Calculated properties

1. low-density amorphous InGaZnO4 (4.75 g/cm³), O atom (bonded to 2 Ga and 1 Zn; 3.84 Å from the defect) at an O vacancy holding one H (charge +1; as H on metal; the missing O was bonded to 1 In, 1 Ga and 1 Zn; nearest metals Zn at 1.8 Å, Ga at 2.2 Å, In at 2.2 Å, Ga at 3.2 Å and Zn at 3.7 Å): r²SCAN (remark: such values missed their lab check; a learned potential made the glass) ¹⁷O quadrupolar coupling constant C_Q 5.21 MHz, electric-field-gradient (EFG) asymmetry η 0.26
2. a-InGaZnO (In:Ga:Zn = 1:1:2), O atom (bonded to 3 In and 1 Zn; 3.09 Å from the defect) at an O vacancy holding two H (charge +2; as one H on metal and a hydroxyl; the missing O was bonded to 3 In and 1 Zn; nearest metals Zn at 1.9 Å, In at 2.0 Å, In at 2.3 Å, In at 2.9 Å and Zn at 3.7 Å): HSE06 on r2SCAN geometries (remark: such values missed their lab check; a learned potential made the glass) ¹⁷O quadrupolar coupling constant C_Q -2.42 MHz
3. a-InGaZnO (In:Ga:Zn = 5:1:3), O atom (bonded to 3 In and 1 Zn; 2.83 Å from the defect) at an O vacancy holding one H (charge +1; as H on metal; the missing O was bonded to 3 In and 1 Zn; nearest metals In at 2.0 Å, In at 2.2 Å, Zn at 2.2 Å, In at 2.7 Å and In at 3.5 Å): r²SCAN (remark: such values missed their lab check; a learned potential made the glass) ¹⁷O quadrupolar coupling constant C_Q -1.71 MHz, electric-field-gradient (EFG) asymmetry η 0.26
4. In2O3 in the amorphous state, O atom (bonded to 4 In at 2.14 to 2.25 Å), undefected host, quenched structure no. 4: HSE06 on r2SCAN geometries (remark: such values missed their lab check; a learned potential made the glass) ¹⁷O quadrupolar coupling constant C_Q 2.69 MHz
5. a-InGaZnO (In:Ga:Zn = 4:2:3), O atom (bonded to 2 In, 1 Ga and 1 Zn; 3.45 Å from the defect) at interstitial H (charge +1; as a hydroxyl; nearest metals Zn at 2.5 Å, Zn at 2.5 Å, In at 2.5 Å, Ga at 2.8 Å and Ga at 2.8 Å): r²SCAN (remark: such values missed their lab check; a learned potential made the glass; the sign means little, as η is near 1) ¹⁷O quadrupolar coupling constant C_Q -2.34 MHz, electric-field-gradient (EFG) asymmetry η 0.90
6. a-InGaZnO (In:Ga:Zn = 1:2:1), O atom (bonded to 1 In, 1 Ga and 1 Zn at 1.79 to 2.11 Å), undefected host, quenched structure no. 4: r2SCAN with semicore states (remark: such values missed their lab check; a learned potential made the glass) ¹⁷O quadrupolar coupling constant C_Q 4.82 MHz
7. a-InGaZnO (In:Ga:Zn = 10:1:1), O atom (bonded to 3 In and 1 Zn; 3.32 Å from the defect) at an O vacancy (charge 0; the missing O was bonded to 2 In and 1 Ga; nearest metals Ga at 1.8 Å, In at 2.1 Å, In at 2.6 Å, In at 3.1 Å and In at 3.2 Å): HSE06 on r2SCAN geometries (remark: such values missed their lab check; a learned potential made the glass; it may ionize in a larger cell) ¹⁷O quadrupolar coupling constant C_Q 1.68 MHz